{"compound": "YInAlN₃ (yttrium indium aluminum nitride)", "space_group": "P3m1", "method": "DFT-r2SCAN", "electron effective mass m* [m0]": 0.47}
{"compound": "ZrTi2N3", "space_group": "P-3m1", "method": "DFT-r2SCAN", "DOS near EF (about ±0.2 eV) [states/eV per atom]": 0.359}
{"compound": "TaMoSe₃Te", "space_group": "P3m1", "method": "PBE+D3(BJ)", "mean atomic volume [Å³/atom]": 21.6}
{"compound": "LiAuB₂C₂", "space_group": "P3̄m1", "method": "DFT-PBE", "mean atomic volume [Å³/atom]": 11.5}
{"compound": "Co₆Cd₂CN", "space_group": "P4/mmm", "method": "SevenNet-0 (machine-learned potential)", "c44 [GPa]": 54.39, "Voigt-Reuss-Hill Poisson ratio ν_VRH": 0.327, "vL (polycrystal) [km/s]": 5.346, "polycrystalline transverse sound velocity [km/s]": 2.713, "θD from the mean sound velocity [K]": 405.8}
{"compound": "Ni3Cd2Ga", "space_group": "P4/mmm", "method": "DFT-PBE", "bulk modulus B0 [GPa]": 121}
{"compound": "trigonal strontium digermanide", "method": "DFT-r2SCAN", "calculated band-gap energy [eV]": 0.00}
{"compound": "RuNi₂Si₆ (ruthenium nickel silicide)", "space_group": "P3̄m1", "method": "DFT-PBEsol", "lattice constant a [Å]": 3.853, "lattice constant c [Å]": 9.522, "ρ [g/cm^3]": 5.250, "mean nearest-neighbor separation [Å]": 2.346, "d_min(Si–first shell) [Å]": 2.314, "largest Si–ligand distance in the first coordination shell [Å]": 2.854}
{"compound": "tantalum diselenide (TaSe₂)", "space_group": "P6₃/mmc", "method": "DFT (LDA)", "heat of formation [eV atom⁻¹]": -0.83}
{"compound": "Pb₂Sn₂N₃F₃", "space_group": "Pmmm", "method": "SevenNet-l3i5 (machine-learned potential)", "mean atomic volume [Å³/atom]": 15.1}
{"compound": "CSi₂", "space_group": "P3m1", "method": "DFT-PBE", "bulk modulus B0 [GPa]": 133}
{"compound": "Hg₃NiF₈ (mercury nickel fluoride)", "space_group": "Cmcm", "method": "DFT-r2SCAN", "largest local spin magnetic moment μ_spin [μ_B]": 1.760}
{"compound": "Pb₃V₂Ge₄O₁₄", "space_group": "P321", "method": "PBE+U", "total magnetic moment per atom [Bohr magnetons per atom]": 0.17}
{"compound": "WSeTe", "space_group": "P3̄m1", "method": "WC", "calculated band-gap energy [eV]": 0.49}
{"compound": "Ge₃SiO₈", "space_group": "C2/m", "method": "DFT-PBEsol", "ρ [g/cm^3]": 5.696, "mean nearest-neighbor separation [Å]": 1.833, "lattice constant a [Å]": 8.738, "cell parameter along the b axis [Å]": 5.691, "lattice constant c [Å]": 4.385, "conventional unit cell angle β [°]": 90.13}
{"compound": "copper indium telluride (CuInTe₂)", "space_group": "I4̄2d", "system": "+1.5% biaxial strain in the (100) plane, other dimensions held", "method": "SevenNet-l3i5 (machine-learned potential)", "strain energy [meV/atom]": 3.926, "mean biaxial stress (tension positive) [GPa]": 1.302}
{"compound": "hexagonal cadmium sulfide", "method": "DFT-PBEsol", "electron effective mass m* [m0]": 0.12, "measured": "electron mass = 0.205 m_e (wurtzite, single crystal, exciton magneto-absorption)"}
{"compound": "antimony selenide (Sb₂Se₃)", "space_group": "Pnma", "system": "+3% uniaxial strain along [010]", "method": "PBE+D3(BJ)", "harmonic average of the effective mass of holes over crystal directions [m0]": 0.385, "strain energy [meV/atom]": 4.457, "uniaxial stress σ (positive in tension) [GPa]": 1.794}
{"compound": "monoclinic lithium zirconate", "system": "+0.5% biaxial strain in the (001) plane", "method": "DFT-PBE", "electron effective mass m* [m0]": 0.78}
{"compound": "Ge₂SSe", "space_group": "Amm2", "method": "rev-vdW-DF2", "electron effective mass m* [m0]": 0.24}
{"compound": "Ga₃AlAs₄ (gallium aluminum arsenide)", "space_group": "P3m1", "system": "+1.2% uniaxial strain along [0001]", "method": "SevenNet-0+D3(BJ) (machine-learned potential)", "mean atomic volume [Å³/atom]": 23.0}
{"compound": "Pb₃CGe₂", "space_group": "P3m1", "method": "revTPSS", "remark": "doubtful: it includes the strain energy of another functional's geometry", "heat of formation [eV atom⁻¹]": 0.84}
{"compound": "intermetallic Sc₂V₂CoCu", "space_group": "P4/mmm", "method": "DFT-PBEsol", "DOS near EF (about ±0.2 eV) [states/eV per atom]": 0.806, "spin polarization ratio near the Fermi energy [%]": 1.07, "largest local spin magnetic moment μ_spin [μ_B]": 0.676}
{"compound": "KFe2As2", "space_group": "I4/mmm", "method": "WC", "DOS near EF (about ±0.2 eV) [states/eV per atom]": 0.837, "spin polarization ratio near the Fermi energy [%]": -65.77, "largest local spin magnetic moment μ_spin [μ_B]": 0.834}